Calculated properties

Rh-on-Rh(100) thermal ALD (precursor: Rh(acac)(CO)2, first co-reactant: O2, second co-reactant: H2), doses: 10 Pa for 2 s then 100 Pa for 10 s then 100 Pa for 10 s, with 5 s purges, acac: acetylacetonate by a mean-field microkinetic model on rev-vdW-DF2 (worse than guessing on published processes) (remark: this model missed its lab check; the model has no sink for the precursor's carbon, so any that stays limits growth; saturation is unsure, as dense layers rebuild the surface; the precursor may go on decomposing, so the real window may end far lower; the film may be impure) → minimum temperature of the ALD window, scanned from 50 to 400 °C 50 °C
thermal Ir ALD on Ir(211) with [Ir(hfac)(CO)2] as precursor and O2 as co-reactant, doses: 10 Pa for 2 s then 100 Pa for 10 s, with 5 s purges, hfac: hexafluoroacetylacetonate by a mean-field microkinetic model on optB88-vdW//rev-vdW-DF2 (worse than guessing on published processes) (remark: this model missed its lab check; every site acts as a step edge in the model; the precursor already loosens a ligand as it lands; the model has no sink for the precursor's carbon, so any that stays limits growth; crowding rests on a rough rule; near this end, the outcome rests on a by-product's vapour pressure, which is very unsure) → minimum temperature of the ALD window, scanned from 50 to 400 °C 325 °C